atom of nickel in place of silicon at the coherent boundary between the (001) face of C54 TiSi2 and the O-terminated (0001) face of α-quartz SiO2, 1 solute per 0.59 nm², 1:1 surface-cell coincidence, twist 0.1°, SiO2 strain -2.9% and -3.4%, axes set so that a < b < c; DFT-r2SCAN (remark: not checked against measurements; an idealized interface, with no sites tried inside the SiO2; the host has moments that may be an artifact; the conductor would break within itself first; the fracture surfaces are metastable; the bare oxygen-rich face may have a lower form); free surface segregation energy, bulk TiSi2 substitutional site → TiSi2 fracture surface (negative when surface-bound) -1.77 eV
Si4O5N2-on-silicon system with (001) substrate orientation, O atom (bonded to 3 Si at 1.73 to 1.84 Å; 4.6 Å from the defect's centre; 0.7 Å into the amorphous Si4O5N2 from the interface) at an O vacancy (charge +1; spin moment 1 μB; 4.7 Å into the amorphous Si4O5N2 from the interface) in a stack; r2SCAN ΔSCF on HSE06 geometries (remark: atoms' shifts narrowly missed their lab check; one small model of the interface; the mean of any spin-split line; atoms move off their sites; a bond of the stack has broken); O 1s BE shift (reference: mean peak position inside the amorphous Si4O5N2, defect absent) 1.57 eV
gas-phase reaction Hf(CH3O)3Cp + C6H5OH → Hf(OC6H5)(CH3O)2Cp + CH3OH, second reactant: a molecular model of a phenolic hydroxyl; surface modeled: an oxidised carbon mask, or a resist; ωB97X-D3(BJ); ΔS of reaction at 1 bar and 298 K -18.7 J/(mol K)
non-crystalline Ga-Zn oxide of metal composition Ga:Zn = 1:1, O atom (bonded to 1 Ga and 3 Zn; 3.29 Å from the defect) at interstitial H (charge +1; as a hydroxyl; nearest metals Ga at 2.4 Å, Ga at 2.5 Å, Zn at 2.8 Å, Zn at 2.8 Å and Ga at 3.0 Å); HSE06 on r2SCAN geometries (remark: such values missed their lab check; a learned potential made the glass); ¹⁷O C_Q -1.33 MHz
non-crystalline In-Ga oxide of metal composition In:Ga = 3:1, H on metal at an O vacancy holding two H (charge +2); LAK on r2SCAN geometries (remark: such values missed their lab check, which had only other elements; a learned potential made the glass; some sites include a lasting rearrangement of the glass); avg. absolute ²H QCC (C_Q, 8 sites) 0.058 MHz; min abs(C_Q) for ²H over 8 sites 0.022 MHz; highest absolute value of C_Q(²H) across 8 sites 0.103 MHz; SD (1σ) of abs(C_Q) for ²H over 8 sites 0.031 MHz
N-on-O substitutional defect near the amorphous Al2O3/amorphous InGa3Zn2O8 heterointerface, distance to interface 1 = 0.2 Å, in a-InGa3Zn2O8, nearest neighbors 1 × Al, 1 × Ga, 1 × Zn; TASK (remark: one site in one model; a nearby site is lower; a lower state of another sort isn't counted; includes a wider rearrangement of the stack; not converged with the cell's size; the same calculation in HSE06 missed its lab check); effective U for charge state +3 1.12 eV; effective U for charge state +2 0.04 eV
α-cristobalite SiO2(101) with 4.9 × 10¹⁴ NH2 cm⁻², etch step (*O)3SiF + HCl(g) → (*O)2SiClF + *OH (HCl breaking the Si-O back bond), A_cell = 1.63 nm²; transition-state theory on RPBE//r2SCAN+rVV10 (remark: r2SCAN+rVV10 missed its lab check on barriers; the surface is metastable, as it has a lower form); log10 of the reaction rate per free site in s⁻¹ from the gas phase at 1 Torr and 25 °C -24.7; log10 of the reaction rate per free site in s⁻¹ from the gas phase at 1 Torr and 250 °C -13.2; log10 of the reaction rate per free site in s⁻¹ from the gas phase at 1 Torr and 600 °C -6.9
bare Cu(100) surface, one impact of a neutral 25 eV Ar atom, 0 K slab, normal-incidence trajectory whose line lies 0.95 Å and 1.75 Å from two Cu atoms at the top, taken at the projectile's force maximum; r2SCAN molecular dynamics (remark: one trajectory, not a mean); force acting on the projectile 40.0 eV/Å; projectile–nearest Cu distance 1.50 Å; depth z of the projectile (z = 0 at the topmost host atom, z > 0 below) -0.92 Å; kinetic energy E_kin of the bombarding particle 9.41 eV
NH2 adsorbed on fluorinated monoclinic ZrO2(001) with 7.5 bridging F per nm², associative (non-dissociative) adsorption at 0.93 nm⁻²; RPBE-D3//r2SCAN+rVV10 (remark: not checked against measurements); electronic adsorption energy ΔE_ads, exothermic negative -1.01 eV
amorphous phase of In2O3, reaction In-O + NH3 → In-NH2 + H-O of one molecule with one In-O bond, for one 2.21 Å bond chosen for a low-energy transition state, attacked In bonded to 5 O, leaving O bonded to 4 In at 86°, 94° and 146° to that bond; r2SCAN+rVV10 (remark: this method missed its lab check on reaction energies; a learned potential made the glass; other bonds change too; the search is unsure in glasses with a metal; counted from a lower form of the glass); free energy change of the reaction at 25 °C with every gaseous species at 1 bar 1.14 eV; free energy change of the reaction at 400 °C with every gaseous species at 1 bar 1.82 eV; free energy change of the reaction at 900 °C with every gaseous species at 1 bar 2.69 eV
pristine Ir(111), C atom (bonded to H, 2 C and Ru; C-C 1.42 to 1.44 Å, C-Ru 2.24 Å; one of 5 alike) of intact adsorbed RuCp2, areal coverage of 0.98 per square nanometer; RPBE ΔSCF on r2SCAN+rVV10 geometries (remark: its lab check passed, but had no case like this; partly dissociated, with a bond stretched by over 18%; at best metastable, as a reacted form is lower; a charge-transfer final state, so the main line may lie higher); binding energy of the C 1s photoemission line (zero at the Fermi level, calibrated using one measured line) 284.56 eV
hydrogen-passivated (2×1) reconstruction of the germanium (001) surface, outside the reaction site, reaction SiH2Cl2(g) → SiHCl2* + H* (dissociative adsorption; SiHCl2 goes to the Sn atom and H to the Ge atom) at the two atoms of one dimer (bare Ge and bare Sn), in-plane supercell area 2.56 nm²; transition-state theory on HSE06-D3(BJ)//r2SCAN+rVV10 (remark: r2SCAN+rVV10 missed its lab check on barriers; one fragment hasn't reached its own site; the saddle may be that of another motion); log10 of the reaction rate per free site in s⁻¹ from the gas at 1 Torr and 300 °C 1.9; log10 of the reaction rate per free site in s⁻¹ from the gas at 1 Torr and 400 °C 1.8; log10 of the reaction rate per free site in s⁻¹ from the gas at 1 Torr and 500 °C 1.9; common logarithm of the rate constant in s⁻¹ for going from an intermediate over the barrier at 300 °C 7.7; common logarithm of the rate constant in s⁻¹ for going from an intermediate over the barrier at 400 °C 8.5; common logarithm of the rate constant in s⁻¹ for going from an intermediate over the barrier at 500 °C 9.0
w-aluminum nitride, germanium at the aluminum position complexed with zirconium at the aluminum position, most favourable atomic arrangement for each defect charge; DD-r2SCAN (remark: the pair may not be bound; not checked against measurements); relaxation volume for q = +2, EF at the VBM 9.3 Å³; defect relaxation volume in charge state +2 at EF = E_CBM 23.4 Å³; linear strain dependence of the formation energy under in-plane biaxial tension on (001), defect charge +2, Fermi level pinned at the valence band edge -48 meV/%; strain sensitivity of the defect formation energy under [100] uniaxial tensile stress, signed minimum over orientations (q = +2, Fermi level at VBM) -29 meV/%; upper limit over orientations of the formation energy vs. tensile strain slope, uniaxial stress along [100], charge +2, Fermi energy at the valence band edge -11 meV/%
non-crystalline In-Ga oxide of metal composition In:Ga = 2:1, O atom (bonded to 3 In and 1 Ga; 3.87 Å from the defect) at interstitial H (charge +1; as a hydroxyl; nearest metals In at 2.6 Å, In at 2.8 Å, In at 2.8 Å, Ga at 3.3 Å and In at 3.6 Å); DFT-r2SCAN (remark: such values missed their lab check; a learned potential made the glass; the sign means little, as η is near 1); ¹⁷O C_Q -3.33 MHz; EFG tensor asymmetry 0.91
GaN(10-10), with one F on each top Ga and one H on each top N, N atom (in C8H25HfN4; bonded to 2 C and Hf; one of 3 alike) of reacted Hf(NMe2)4 (turned into C8H25HfN4 (with H from the slab, on F)), coverage 1.01 per nm²; PBEsol ΔSCF on r2SCAN+rVV10 geometries (remark: not checked against measurements; other products may be lower); N 1s core-electron binding energy shift (ΔCEBE) relative to N coordinated by 2 C and one Hf in the free TDMAH molecule 0.61 eV
reaction cyclo[CCCHCHCH]* → CCHCHCHC* on Al/Cu-terminated θ-CuAl2(101); harmonic transition-state theory on optB88-vdW//rev-vdW-DF2 (remark: the same calculation in rev-vdW-DF2 missed its lab check on barriers); log10(k1/s⁻¹), forward step, T = 200 °C -2.4; log10(k1/s⁻¹), forward step, T = 300 °C 0.4; log10(k1/s⁻¹), forward step, T = 400 °C 2.4; log10 of the reverse rate coefficient in s⁻¹ at 300 °C 6.4
non-crystalline In-Zn oxide of metal composition In:Zn = 1:3, Zn atom (bonded to 4 O; 3.85 Å from the defect) at interstitial H (charge -1; as H on metal; nearest metals Zn at 1.6 Å, Zn at 1.7 Å, Zn at 2.8 Å, Zn at 3.1 Å and Zn at 3.2 Å); HSE06 on r2SCAN geometries (remark: such values missed their lab check; a learned potential made the glass; usually not the lowest form at this charge; includes a lasting rearrangement of the glass; the sign means little, as η is near 1); nuclear quadrupole coupling constant C_Q of ⁶⁷Zn 14.9 MHz
Si2N2O (Cmc21), B on Si's site next to F on O's site, charge -1, spin 1/2, about C1 symmetry, nucleus: N with 3 Si at 1.69 to 1.79 Å, 1.79 Å from the atom with the most spin; DD-PBE0 on HSE06 geometries (remark: this charge is never the stable one); a_iso(¹⁴N) 10.0 MHz; dipolar hyperfine coupling T of ¹⁴N (A∥ = A_iso + 2T) 1.26 MHz; ¹⁴N quadrupole coupling constant e²qQ/h -2.20 MHz; spin density integrated over the atom's Voronoi cell 0.027 electrons
non-crystalline In-Zn oxide of metal composition In:Zn = 2:1, In atom (neighbours O at 2.07, 2.13, 2.17, 2.29 and 2.31 Å; H at 1.87 Å; nearest metal Zn at 3.22 Å; 1.87 Å from the defect) at an O vacancy holding two H (charge 0; as two H on metals; the missing O was bonded to 4 In; nearest metals In at 1.9 Å, In at 2.1 Å, In at 2.4 Å, In at 2.6 Å and In at 3.4 Å); r2SCAN ΔSCF (remark: not checked against measurements; a learned potential made the glass); core-electron binding energy shift ΔCEBE of In 3d from the In mean in the defect-free film -0.42 eV
(0001) surface of β-Si3N4 with 6.0 NH2 nm⁻² and 6.0 NH nm⁻², etch step (*N)SiF3 + HF(g) + HF(g) → *NH + HF(g) + SiF4(g) (HF breaking the last Si-N back bond, with a second HF as the proton's relay; once the site has reacted with 2 HF; the site also has a dative bond), 1.50 nm² slab cell; HSE06-D3(BJ)//r2SCAN+rVV10 (remark: r2SCAN+rVV10 missed its lab check on barriers; a higher saddle may lie on the way; a lower path may exist; the reference surface relaxed to a lower form; the saddle covers only a later part of the step); ETS relative to the separated reactants 0.65 eV
hydroxylated monoclinic HfO2(-111), with 2.3 terminal OH and 2.3 bridging OH per nm², one impact of a neutral 25 eV Ar atom, incident along the normal, aimed at a point 0.1 Å from the highest Hf atom, on a line that passes 1.78 Å from O 0.7 Å below the top and 0.10 Å from Hf 1.7 Å below the top, slab at 0 K, depths below the host's highest atom, negative above it; r2SCAN molecular dynamics (remark: the total energy wasn't well conserved; one trajectory, not a mean); ΔE_pot at 39.7 fs 3.51 eV; ΔE_pot at 48.7 fs 3.16 eV; ΔE_pot at 57.7 fs 4.17 eV; ΔE_pot at 98.2 fs 8.61 eV; ΔE_pot at 503.8 fs 4.98 eV
O vacancy in amorphous In–W–O with a cation ratio In:W of 5:1; HSE06 (relaxed in HSE06) (remark: a learned potential made the glass; probably too shallow; leaves out levels buried in the valence band); scatter (standard deviation) over sites of the occupied Kohn-Sham defect level, q = 0 0.36 eV
non-crystalline Ga-Zn oxide of metal composition Ga:Zn = 5:1, O atom (neighbours Ga at 1.83 Å (which has 4 O), Ga at 1.83 Å (4 O), Ga at 1.98 Å (5 O)), pristine structure from quench run 7, 1 eV line broadening, absolute energy scale set by the measured peak of ZnO; r2SCAN with a full core hole (remark: not checked against measurements; a learned potential made the glass); O K-edge XAS peak cross-section (1st of 4 peaks) 1.03 Mb; maximum cross-section σ_max of O K-edge absorption peak 2 of 4 1.00 Mb; absolute height of the 3rd of 4 oxygen K-edge absorption peaks 0.78 Mb; absolute height of the 4th of 4 oxygen K-edge XAS peaks 0.38 Mb
non-crystalline Ga-Zn oxide of metal composition Ga:Zn = 2:1, Ga atom (with a share of the trapped electrons; neighbours O at 1.81, 1.96 and 1.99 Å; nearest metal Ga at 2.59 Å; 1.46 Å from the defect) at an O vacancy with one H 2.8 Å away (charge -1; as H on metal; the missing O was bonded to 2 Ga and 1 Zn; the metals nearest to the vacant site are Ga at 1.5 Å, Ga at 1.5 Å, Zn at 2.6 Å, Ga at 3.5 Å and Zn at 3.5 Å); DFT-r2SCAN (remark: such values missed their lab check; a learned potential made the glass; metals trap two of the electrons); NQCC C_Q for Ga-71 -30.9 MHz; EFG tensor asymmetry 0.34
pentatitanium trisilicide (P6_3/mcm), S at a vacancy trap on the Si sublattice, 9 Ti and 2 Si around the sulfur atom; DFT-r2SCAN; nearest S–Ti separation 2.50 Å; nearest S–Si separation 3.16 Å; d(S–V_Si) with the vacancy at the nearest ideal Si site 0.08 Å
the reaction Ni(tmeda)Cl2* → Ni(tmeda)Cl* + Cl* on Al/Ni-terminated NiAl(110) precovered with 6.1 Cl per nm², 1.64 nm² cell, tmeda: tetramethylethylenediamine; rev-vdW-DF2 (remark: this method missed its lab check on clean surfaces' barriers; the barrier may be too high, as the path starts above the reactants' lowest state; the layer rearranges into a higher form than its reference, and a lower one may exist; the search may have missed a lower arrangement of the layer; any barrier to entering the layer is left out; no saddle was found on the path); apparent activation energy along the proposed path, relative to the reactant in the gas phase -1.29 eV
wurtzite ZnO with S on 8.33% of the anion sites, stress-free, Zn48O44S4 cell, single domain; DFT (LDA) (remark: the same calculation in r2SCAN+rVV10 missed its lab check); d33 piezoelectric coefficient 11.1 pm/V; d31 piezoelectric coefficient -5.7 pm/V; d15 piezoelectric coefficient -13.4 pm/V; substrate-clamped piezoelectric response d33,f along c 5.43 pm/V
gas-phase ligand exchange Ti(N(CH3)2)4 + BCl3 → Ti(N(CH3)2)3Cl + BCl2N(CH3)2; PW6B95-D3(BJ)//ωB97X-D3(BJ) (remark: not checked against measurements); 298 K reaction enthalpy -177.8 kJ mol⁻¹
a-Al2O3-coated a-InGaZn4O7, O atom (bonded to 2 Al at 1.80 to 1.97 Å, 1 Ga at 1.89 Å and 1 Zn at 2.19 Å; 4.6 Å from the defect's centre; 0.4 Å into the amorphous Al2O3 from the interface) at an O vacancy (charge +2; 1.4 Å into the amorphous InGaZn4O7 from the interface) in a stack; PBEsol ΔSCF on HSE06 geometries (remark: atoms' shifts narrowly missed their lab check; one small model of the interface); O 1s core-level shift relative to the same atom in the defect-free structure 0.67 eV; initial-state contribution to the O 1s core-level shift relative to the same atom without the defect 0.85 eV; final-state contribution to the O 1s core-level shift relative to the same atom without the defect -0.18 eV
non-crystalline In-Ga oxide of metal composition In:Ga = 1:2, O atom (bonded to 2 In and 2 Ga; 3.04 Å from the defect) at an O vacancy holding two H (charge +2; as one H on metal and a hydroxyl; the missing O was bonded to 3 Ga; nearest metals Ga at 1.8 Å, Ga at 2.3 Å, Ga at 2.7 Å, Ga at 3.0 Å and Ga at 3.0 Å); HSE06 on r2SCAN geometries (remark: such values missed their lab check; a learned potential made the glass); ¹⁷O C_Q 3.96 MHz
W(110) with 0.5 ML O in threefold hollows, (2×1), band of the antisymmetric N-C stretch of CH3 bonded to N (mixed with the rock of CH3 bonded to N; one mode per cell) at the reacting site after the step SiMe3(NMe2) → SiMe3* + NMe2*, 1.1 nm² per periodic cell; rev-vdW-DF2 (remark: not checked against measurements; the product may have lower forms); per-cell infrared absorption intensity for light polarized normal to the surface 0.1 km/mol
niobium mononitride (P-6m2), Sc impurity, Δμi ≤ 0 and vacancy E_f ≥ 0 as the only bounds on the rich limits, no limits from other compounds; RPBE on r2SCAN geometries (remark: the same calculation in r2SCAN missed its lab check); equilibrium activation energy for diffusion by the Nb vacancy mechanism, relative to its most stable site (Nb-rich limit) 5.50 eV; N-rich equilibrium activation enthalpy of diffusion via V_Nb, with its most stable site as the zero of energy 3.59 eV